DFT results

Crystal & Symmetry & Case & Method & Remark & Ballistic conductance per cross-sectional area (300 K, current along the wire) [×10¹⁵ S/m²] \\
\hline
TaP (tantalum phosphide) & I4$_{1}$md, tetragonal & freestanding [100]-oriented nanowire, 1.2 nm in diameter,, wire stoichiometry Ta$_{12}$P$_{12}$, 24-atom 1D unit cell, alternative spin state, summed moment 0.01 μB/cell, max. local moment 0.29 μB & RPBE on rescaled r²SCAN geometries & not checked against measurements; functionals differ widely on its moments; another spin state competes & 0.342 \\